DFT results

Crystal	Symmetry	Case	Method	Result
niobium monoxide	Pm-3m, no. 221	W_Nb defect, W doping level: 16.7%	PBEsol	electronic DOS in a window of about ±0.4 eV centered on the Fermi energy 0.478 states/eV per atom
neptunium monotelluride	Fm-3m, no. 225	(110)-oriented surface, film 8.6 angstroms in thickness	r2SCAN	electronic DOS in a window of about ±0.2 eV centered on the Fermi energy 0.720 states/eV per atom; largest local magnetic moment (spin contribution) 4.314 μ_B